Simulation summary

crystal  system  theory  remark  change in ionization potential relative to the bare film (from the bulk VBM, averaged over both surfaces) [eV]
free-standing (011) slab of polar orthorhombic (Pca21) Hf0.5Zr0.5O2 with 6 cation layers  polar axis c, Hf and Zr in alternate planes, with 3 H2O taken up on each face and 1 × (H⁺ taken off on the positive face and H⁺ added on the negative face) per 37 Å² cell  r²SCAN+rVV10  not checked against measurements; the bare film is only metastable; some molecules are loosely bound and turn easily; sensitive to the arrangement of H  -0.30
unsupported (-111) nanosheet comprising 5 cationic layers of m-ZrO2 (P21/c)  with 4 × (O replaced by 2 F) on each face per 44 Å² cell  one-shot HSE06 on r²SCAN+rVV10 orbitals and geometries  not checked against measurements  2.36